Calculated properties

[ωB97M-V//ωB97X-D3(BJ) (ωB97X-V for some structures)] vapor-phase GeH2 insertion into a bond of WF6 producing W(GeH2F)F5 (remark: this method missed its lab check on activation energies): enthalpy change at 298 K from the separated reactants to the singlet activated complex of step 2 of 2 = -49.4 kJ/mol
[r2SCAN-D4//ωB97X-D3(BJ) (ωB97X-V for some structures)] vapor-phase SiF2 insertion into a bond of RuCl2(CO)3 producing Ru(SiClF2)Cl(CO)3 (remark: the same calculation in ωB97M-V missed its lab check on activation energies; part of the path wasn't followed, so the barrier may be higher): enthalpy change at 298 K from the separated reactants to the singlet activated complex of step 2 of 2 = -236.3 kJ/mol
[PBE0-D3(BJ)//ωB97X-D3(BJ)] vapor-phase ligand metathesis of SnCl2 with SiF4 giving SnClF and SiClF3 (remark: not checked against measurements): enthalpy change at 298 K from the separated reactants to the singlet activated complex of step 2 of 2 = 62.9 kJ/mol
[PW6B95-D3(BJ)//ωB97X-D3(BJ)] gas-phase reaction between Mo(N(CH3)2)4 and Si2H6 that forms MoH(N(CH3)2)3 and CH3N(CH3)SiH2SiH3 (remark: not checked against measurements): TS enthalpy at 298 K vs. separated reactants (triplet path, step 1 of 2) = 32.0 kJ/mol
[PW6B95-D3(BJ)//ωB97X-D3(BJ)] vapor-phase ligand metathesis of TiBr4 with TiCl4 giving TiBr3Cl and TiBrCl3 (remark: not checked against measurements): enthalpy change at 298 K from the separated reactants to the singlet activated complex of step 1 of 2 = 3.0 kJ/mol
[PW6B95-D3(BJ)//ωB97X-D3(BJ)] gas-phase ligand exchange Hf(N(CH3)2)3Cp + AlH3 → HfH(N(CH3)2)3 + AlH2Cp (remark: not checked against measurements): enthalpy change at 298 K from the separated reactants to the singlet activated complex of step 1 of 2 = -18.4 kJ/mol
[CCSD(T)//ωB97X-D3(BJ)] vapor-phase ligand metathesis of WOF4 with BCl3 giving WOClF3 and BCl2F (remark: not checked against measurements; its basis overbinds saddles with such heavy atoms, so the barrier is probably too low): enthalpy change at 298 K from the separated reactants to the singlet activated complex of step 1 of 2 = -1.7 kJ/mol